elemental rhodium (No. 225), under a constant hydrostatic tension of 2 GPa, in tension along [100], other stresses relaxed, stress and strain counted from the hydrostatic state by r²SCAN (remark: run without spin, though a magnetic state lies lower at the highest stress; past the first instability in r2SCAN) -> minimum Rh–Rh distance at maximum stress among atoms that are neighbors in the unstrained crystal 2.53 Å, longest Rh–Rh bond length at peak stress (bonds as defined in the unstrained crystal) 3.05 Å